Crystal  Space group  Case  Theory  Theoretical minimum direct energy gap [eV]  expt.
I-Cu2S4W  -  -  PBE+D3(BJ)  1.736  -
Bi2SeTe2  R-3m  sheet, 2-layer  SCAN  0.618  Bi2SeTe2 (R-3m): band gap 0.3 eV (n-type)
(11-20)-oriented AlBN2 surface  R3m  film 8.5 angstroms in thickness  PBE+D3  2.617  -
α-quartz BeF2  P3121  (0001) surface, 12.2 Å film  r2SCAN+D4  7.945  -
magnesium cadmium zinc telluride MgCdZn2Te4  Cm  -  PBE0@PBE  2.783  -
beta-Ga2O3  C2/m  (100) surface, 6.0 Å film  PBE0@PBE  4.738  bulk Ga2O3 (β, C2/m): smallest direct gap 4.9 eV (ARPES)
(10-10)-oriented w-AlN surface  -  film 13.5 angstroms in thickness  HSE06+D3(BJ)-ATM  4.050  bulk AlN (wurtzite, P63mc): band gap 6.28 eV (300 K)
Pt3SSe5  P31m  sheet, 1 monolayer  HSE06  2.233  -